Calculated properties

Compound & Symmetry & System & Theory & Result \\
\hline
MgSbO$_{2}$F & #11 & +2% strain applied along the [001] axis & vdW-DF & energy relative to the unstrained cell 0.977 meV/atom; uniaxial stress, positive in tension 0.991 GPa \\
Cd$_{3}$GeI$_{8}$ & #166 & (0001)-plane biaxial strain: -0.5% & r²SCAN+rVV10 & energy relative to the unstrained cell 0.295 meV/atom; mean in-plane stress, positive in tension -0.266 GPa \\